At the r2SCAN+U level, Ti2V7O11 (space group P1, triclinic) shows a crystal density of 5.01 g/cm^3 and an E_compound − E_competing phases of 38 meV per atom.
At the r2SCAN level, LaAg2O4 (space group I41/a) shows a crystal density of 7.16 g/cm^3 and an E_compound − E_competing phases of -21 meV per atom.
According to r2SCAN+U, ZnCo7O8 (space group P3m1) has a crystal density of 5.26 g/cm^3 and an E_compound − E_competing phases of 6 meV per atom.
At the r2SCAN+rVV10 level, Sr3Pd4Pt2Zn6 (space group I4/mmm, tetragonal) shows a crystal density of 8.42 g/cm^3, an E_compound − E_competing phases of 40 meV per atom, an E_coh of 3.68 eV atom⁻¹ and a N(EF) of 0.29 per eV per atom.
At the r2SCAN+U level, LiFeO2 (space group C2/c, monoclinic) shows a crystal density of 4.37 g/cm^3 and an E_compound − E_competing phases of 13 meV per atom. Experiment gives LiFeO2 (cubic, Fm-3m) a density of 4.368 g/cm³ (single crystal).
At the r2SCAN level, half-Heusler NbFeBi shows a crystal density of 10.75 g/cm^3, an E_compound − E_competing phases of 197 meV per atom and an E_coh of 4.30 eV atom⁻¹.
At the r2SCAN level, Sn2P2Se6 (space group P2_1/c, monoclinic) shows a crystal density of 4.76 g/cm^3, an E_compound − E_competing phases of 12 meV per atom and an E_coh of 3.13 eV atom⁻¹. Experiment gives it a density of 5.056 g/cm³ (single crystal, calculated from X-ray cell).
According to r2SCAN, Ni3In2Ga (space group P6/mmm) has a crystal density of 8.18 g/cm^3, an E_compound − E_competing phases of 46 meV per atom, an E_coh of 3.84 eV atom⁻¹ and a N(EF) of 0.37 per eV per atom.
According to r2SCAN+U, K2CoV2O7 (space group P-421m) has a crystal density of 2.92 g/cm^3 and an E_compound − E_competing phases of -29 meV per atom.
At the r2SCAN level, EuTiN2 (space group R-3m, rhombohedral) shows a crystal density of 7.73 g/cm^3, an E_compound − E_competing phases of 113 meV per atom, an E_coh of 5.65 eV atom⁻¹ and a N(EF) of 0.53 per eV per atom.
According to r2SCAN+rVV10, YPaBr8 (space group I-4, tetragonal) has a crystal density of 5.47 g/cm^3, an E_compound − E_competing phases of 29 meV per atom and an E_coh of 4.07 eV atom⁻¹.
At the r2SCAN level, CdS2O7 (space group P21/c) shows a crystal density of 3.15 g/cm^3, an E_compound − E_competing phases of 8 meV per atom and an E_coh of 4.09 eV atom⁻¹.